DFT results

ordered GaTe$_{0.5}$Se$_{0.5}$, atomically thin sheet / r2SCAN (remark: doubtful) / conduction band minimum below the vacuum level 4.0 eV
WSeTe, sheet, +2.25% uniaxial strain along a shortest lattice vector / LDA (remark: doubtful) / conduction band minimum below the vacuum level 4.2 eV
NiClI, sheet, +1% biaxial strain in its plane / vdW-DF2 (remark: doubtful) / conduction band minimum below the vacuum level 6.2 eV
ordered GaSe$_{0.5}$S$_{0.5}$, atomically thin sheet / PBEsol (remark: doubtful) / conduction band minimum below the vacuum level 3.8 eV
Ti$_{3}$SnSe$_{8}$, atomically thin sheet, strained +1% along both in-plane axes / HSEsol (remark: doubtful: the run may have ended in a false, metastable or unconverged electronic or spin state) / conduction band minimum below the vacuum level 5.6 eV
ordered GeAs$_{0.5}$P$_{0.5}$, atomically thin sheet, strained +4.5% along both in-plane axes / HSE06 (remark: doubtful) / conduction band minimum below the vacuum level 4.1 eV
ordered PbS$_{0.5}$Se$_{0.5}$, atomically thin sheet / HSE06 (remark: doubtful) / conduction band minimum below the vacuum level 2.8 eV
BiSbI6, sheet, +1.6% biaxial strain in its plane / LDA / conduction band minimum below the vacuum level 4.2 eV
ordered Mg$_{0.5}$Cd$_{0.5}$Br$_{2}$, atomically thin sheet / PBE / conduction band minimum below the vacuum level 3.9 eV
GeSe, atomically thin sheet / LDA / conduction band minimum below the vacuum level 3.5 eV
HfTiS$_{2}$Se$_{2}$, atomically thin sheet / HSE03 / conduction band minimum below the vacuum level 5.3 eV
As2SeS2, sheet, +1% biaxial strain in its plane / HSE06 / conduction band minimum below the vacuum level 3.4 eV
GaTe, sheet / MS2 / conduction band minimum below the vacuum level 3.7 eV
SnMgO$_{2}$, atomically thin sheet, uniaxial Δa/a$_{0}$ = -3%, with a the shortest lattice vector / HSEsol (remark: doubtful) / conduction band minimum below the vacuum level 1.0 eV
ordered In$_{0.5}$Ga$_{0.5}$Se, atomically thin sheet / SCAN (remark: doubtful: the cell isn't fully relaxed) / conduction band minimum below the vacuum level 4.4 eV
MoTe$_{2}$, atomically thin sheet, strained +1% along both in-plane axes / PBEsol / conduction band minimum below the vacuum level 3.9 eV